Computed values

Within r2SCAN+rVV10, a C atom (in C2H4; bonded to 2 H and C, and to Si of the surface) of reacted C2H4 (turned into C3H7 (with CH3 from the slab, on Si)) on amorphous SiO₂ with a surface Si-CH₃ density of 4.1 nm⁻² (coverage 0.69 per nm²) (remark: one small patch, and a learned potential made the glass; other products may be lower) is found to have a bond length d(C-H) of 1.10 angstrom, a C–C bond length of 1.54 angstrom, a d(C–Si_surf) of 1.85 angstrom and a z coordinate relative to the highest non-hydrogen atom of the slab without adsorbate of -0.3 angstrom.